Ti2SSe3 (P3m1), neutral S vacancy, 24-atom cell by PBE+D3(BJ) (remark: doubtful) -> average DOS within approximately ±0.4 eV of the Fermi level 0.477 states/eV per atom
PdAgCu<sub>2</sub> (P4/mmm), neutral Pd vacancy, 32-atom supercell by GGA-PBEsol -> average DOS within approximately ±0.4 eV of the Fermi level 0.311 states/eV per atom
In<sub>2</sub>GaTe<sub>3</sub> (Immm), neutral Te antisite on the In site, 30-atom supercell by r²SCAN -> average DOS within approximately ±0.4 eV of the Fermi level 0.385 states/eV per atom
Sr2CuO2I2, sheet by r²SCAN -> average DOS within approximately ±0.4 eV of the Fermi level 0.142 states/eV per atom
D023 ZrAl<sub>3</sub>, Hg-on-Al substitution (site 3 of 3), with 8.33% mercury by WC -> average DOS within approximately ±0.4 eV of the Fermi level 0.304 states/eV per atom
1T-TiTe<sub>2</sub> by LDA -> average DOS within approximately ±0.4 eV of the Fermi level 0.492 states/eV per atom
CuPt-ordered GaAs<sub>0.5</sub>Sb<sub>0.5</sub>, neutral As vacancy, 28-atom supercell by PBE+D3(BJ) -> average DOS within approximately ±0.4 eV of the Fermi level 0.253 states/eV per atom
Ru<sub>2</sub>B<sub>3</sub> (P6<sub>3</sub>/mmc) by SCAN -> average DOS within approximately ±0.4 eV of the Fermi level 0.202 states/eV per atom
Ba<sub>5</sub>Si<sub>3</sub> (P4/ncc) by GGA-PBE -> average DOS within approximately ±0.4 eV of the Fermi level 0.645 states/eV per atom
SrFe4Sb12 (Im-3) by revPBE (remark: doubtful) -> average DOS within approximately ±0.4 eV of the Fermi level 0.502 states/eV per atom, degree of spin polarisation around E<sub>F</sub> -73.06 %
NbMoW<sub>2</sub>Se<sub>8</sub> (Pmm2) by GFN1-xTB (tight binding) -> average DOS within approximately ±0.4 eV of the Fermi level 0.378 states/eV per atom, NbW<sub>3</sub>Se<sub>8</sub>–NbMo<sub>3</sub>Se<sub>8</sub> mixing energy (Pmm2 endmembers as reference) -18.70 meV atom⁻¹
ordered Si<sub>0.125</sub>Ge<sub>0.875</sub> (R3) by LDA -> average DOS within approximately ±0.4 eV of the Fermi level 0.177 states/eV per atom, enthalpy of mixing ΔH<sub>mix</sub> with respect to pure Ia-3 silicon and Ia-3 germanium 7.231 meV atom⁻¹
LiFeP (P4/nmm), Co-on-Fe substitution, 1 out of 8 by GGA-PBEsol -> average DOS within approximately ±0.4 eV of the Fermi level 0.461 states/eV per atom
GaNb4Se8 (F-43m), neutral Ga interstitial, 26-atom cell by WC -> average DOS within approximately ±0.4 eV of the Fermi level 0.417 states/eV per atom
B2 MgAu by GGA-PBEsol -> average DOS within approximately ±0.4 eV of the Fermi level 0.276 states/eV per atom
TaSnS<sub>2</sub> (P6<sub>3</sub>/mmc), neutral O in an interstitial position, 32-atom supercell by GGA-PBE -> average DOS within approximately ±0.4 eV of the Fermi level 0.301 states/eV per atom